Calculated properties

With r²SCAN, we obtain for the (210) surface of La2SnO5 in Pnma an E_surf of 0.77 J/m^2.
Calculations on the (100) surface of Ba2InBi2F in P42/mcm with r2SCAN+rVV10 yield an E_surf of 0.50 J/m^2.